Task: estimate the HSE06 result for substitutional P on the Cl site in freestanding BiOCl monolayer (remark: the same atoms are lower as another defect; a carrier spreads over the cell; such sites, shapes and spins missed their lab check).
Answer: net spin moment (charge +1) 1 μB, distance from the P atom to its nearest neighbour, O (charge +1) 1.62 Å and Bader charge of the P atom (charge +1) 1.35 e